First-principles data

[DFT-HSE06] Ba3Al2UO8 in P-3m1: calculated E_g = 3.27 eV